1. α-cristobalite SiO2(101) with 4.9 single silanols per nm², band of the rock of CH3 bonded to N (mixed with the antisymmetric N-C stretch of CH3 bonded to N; the 3rd highest in wavenumber of 3 such; 6 modes per cell) at the reacting site after the step Mg-O-H* + Hf(NMe2)4 → Mg-O-Hf(NMe2)3* + HNMe2 (earlier: MgCp2 binds at O-H and loses Cp as CpH, then H2O replaces the grafted group's Cp with OH, releasing CpH), 1.6 nm² cell: GGA-PBEsol (remark: such values missed their lab check in r2SCAN+rVV10; the product may have lower forms) intensity-weighted centroid of the harmonic frequencies 1037 cm^-1
2. pristine TiN(100), one impact of a neutral 35 eV Ar atom, θ = 0°, impact point 0.1 Å from the topmost atom, N, trajectory 0.10 Å from top-level N and 0.10 Å from Ti lying 2.2 Å beneath the top, T = 0 K, depth measured downward from the host's top atom, negative above it: r2SCAN molecular dynamics (remark: one trajectory, not a mean) potential energy change at 188 fs 12.66 eV, potential energy change at 229.8 fs 10.36 eV